Calculations on Y3Ru2 (P63/m) with r2SCAN yield a position of the reflectivity dip of 530 nm and a reflectance at the dip of 54 %. With r2SCAN, we obtain for Ti3Co5P4 (Pm) an E_f of -0.93 eV/atom. With r2SCAN, we obtain for ScHfGa2 (Amm2) a Ga 4p electron count per atom (filled states) of 2.5 and an occupied Ga 4p band centre relative to EF of -2.45 eV. With r2SCAN, we obtain for Li2MnSnS4 (Pc) a calculated direct-gap volume deformation potential aV of -0.39 eV, a d ln μ/d ln V of the magnetic moment μ of 0.04 and a bulk modulus of 38.9 GPa.